Calculated properties

Within HISS+SOC, Pd2SrSb(100) [Pnma, orthorhombic] (11.6 Å film) is found to have a work function φ of 4.19 eV.